Crystal; Space group; Case; Theory; Remark; Specific surface energy [J/m2]
Ti₄CN₃ (110) surface; P2/c; 7.6 Å thick layer; r²SCAN+D3(BJ); doubtful: it includes the strain energy of another functional's geometry; 2.79
PdBiTe; P213; (001) surface, 6.6 Å film; optB88-vdW; doubtful: it includes the strain energy of another functional's geometry; 0.56
InCuHf₂ (100) surface; I4/mmm; 11.0 Å thick layer; PET-OMat-S (machine-learned potential); -; 1.48
RbSbF₃Br (010) surface; P-1; 13.6 Å thick layer; DFT-r2SCAN; -; 0.15
TiLiRb₂Cl₆ (10-10) surface; P-3m1; 6.0 Å thick layer; SOGGA; doubtful: it includes the strain energy of another functional's geometry; 0.11
HfPd2Si2; I4/mmm; (100) surface, 5.8 Å film; vdW-DF3-opt1; doubtful: it includes the strain energy of another functional's geometry; 1.94
SnAu₉ (010) surface; C2/m; 6.2 Å thick layer; DFT-r2SCAN; -; 0.92
Ti₃C₂O (010) surface; C2/m; 13.6 Å thick layer; DFT-PBEsol; -; 2.66
YBaNO (100) surface; Pca2₁; 10.7 Å thick layer; DFT-r2SCAN; -; 0.87
Al₄GaCo₅ (110) surface; P4/mmm; 4.0 Å thick layer; DFT-PBEsol; -; 2.39
Al₅NAs₄ (010) surface; Cm; 5.8 Å thick layer; PET-MAD-S 1.6 (machine-learned potential); -; 0.80
AlNi₂Pt₃ (010) surface; Cmmm; 11.6 Å thick layer; DFT-r2SCAN; doubtful; 2.06
LaAg2Al2; P4/nmm; (100) surface, 8.8 Å film; HSEsol; doubtful: it includes the strain energy of another functional's geometry; 1.24
Ag₂YLa (110) surface; Fm-3m; 7.8 Å thick layer; DFT (LDA); doubtful: it includes the strain energy of another functional's geometry; 1.04
RhNaS₂ (11-20) surface; P-3m1; 10.8 Å thick layer; DFT-PBEsol; -; 1.11
Ni₂ScGe₃ (101) surface; I4/mmm; 7.7 Å thick layer; DFT (LDA); doubtful: it includes the strain energy of another functional's geometry; 1.72
CuPS (010) surface; Pnma; 5.3 Å thick layer; PET-OMAD-S (machine-learned potential); -; 0.48
Al2C; P63/mmc; (11-20) surface, 9.3 Å film; MS-B86bl; doubtful: it includes the strain energy of another functional's geometry; 1.63
Ba₂GeNAs (010) surface; P2₁/m; 6.3 Å thick layer; PET-MAD-S 1.6 (machine-learned potential); -; 0.44
MgZr2; C2/m; (10-11) surface, 10.9 Å film; SevenNet-l3i5 (machine-learned potential); -; 0.85
NiGaF6; R-3; (10-10) surface, 5.6 Å film; DFT-PBEsol; -; 0.57
AlHf₂C MAX phase (11-20) surface; P6₃/mmc; 4.9 Å thick layer; DFT-HSE06; doubtful: it includes the strain energy of another functional's geometry; 2.53
CuSO4; P-42c; (101) surface, 3.9 Å film; DFT-HSE06; doubtful: it includes the strain energy of another functional's geometry; 0.09
Zr2CoNi; P21/m; (100) surface, 9.8 Å film; DFT (LDA); doubtful: it includes the strain energy of another functional's geometry; 1.83